Simulation summary

| formula | space group | case | functional | remark | result |
|---|---|---|---|---|---|
| copper zinc iodide (Cu₂ZnI₄) | I4̄2m, #121 | - | GGA-PBEsol | without LO-TO splitting | highest phonon wavenumber at q = 0 (without LO–TO splitting) 175 cm^-1 |
| intermetallic Y₆RuGa₂ | P31m, #157 | V_Y⁰ center (12-fold site), 27-atom cell, from the pure elements | r²SCAN | - | formation energy 1.96 eV |
| V10Mo | C2/m | (100) surface, 5.3 Å film | r2SCAN+D3(BJ)-ATM | - | density of states within about 0.2 eV of the Fermi energy 1.355 states/eV per atom |
| Sr₂CN₂F₂(112̄0) | P3̄m1, #164 | 4.0 Å film | r2SCAN+D4 | - | VBM depth below vacuum 4.70 eV |
| Ba2Sr2Ir2O9 | P-3m1 | - | GGA-PBEsol | - | density of states within about 0.4 eV of the Fermi energy 0.480 states/eV per atom; spin polarisation in the vicinity of the Fermi level -9.41 %; largest atomic spin magnetic moment 1.060 Bohr magnetons |
| intermetallic RuRhNi₃ | Cm, #8 | - | GGA-PBEsol | - | E_form 0.05 eV/atom |
| Ti3Pd3Ge2Si | P-62m | (10-10) surface, 5.7 Å film | HSEsol | - | work function 3.74 eV |
| nickel cobalt selenide (NiCo₂Se₄) | C2/m, #12 | - | GGA-PBEsol | - | average volume per atom 15.6 Å³/atom |
| magnesium vanadium zinc oxide (Mg₆VZnO₈) | P4/mmm, #123 | Vac_Mg⁰ center (site 3 of 3), 32-atom cell | WC | - | cell spin magnetic moment 4 Bohr magnetons; largest atomic spin magnetic moment 1.842 Bohr magnetons |
| intermetallic Ca₄ZnCu₅Al₂ | Amm2, #38 | - | PET-MAD-S 1.6 (machine-learned potential) | - | polycrystalline transverse sound velocity 2.511 km s⁻¹; Debye temperature ΘD from the average sound velocity 316.1 K |
| LuSeO₃Cl(010) | Pnma, #62 | 6.8 Å film | HSE | - | VBM depth below vacuum 8.29 eV |
| zirconium titanium ruthenium nitride (Zr₂TiRuN₄) | P2₁/m, #11 | V_N⁰ center (next to 3 Ti and 3 Zr), 32-atom cell | HSEsol | - | density of states within about 0.4 eV of the Fermi energy 0.214 states/eV per atom |
| strontium ruthenium germanide (SrRuGe₃) | I4mm, #107 | (100) facet, 13.3 Å film | WC | - | density of states within about 0.2 eV of the Fermi energy 0.589 states/eV per atom |
| intermetallic Pd₂Cu(101) | I4/mmm, #139 | 13.2 Å film | r²SCAN | - | work function 4.77 eV |
| intermetallic Pt₃AgCu₈(001) | C2/m, #12 | 12.8 Å film | HSE | doubtful | density of states within about 0.2 eV of the Fermi energy 0.236 states/eV per atom |
| PbBi₂Po₄ | R3̄m, #166 | two-dimensional structure, 2 layers | r2SCAN+rVV10 | - | electron effective mass m* 0.06 m_e |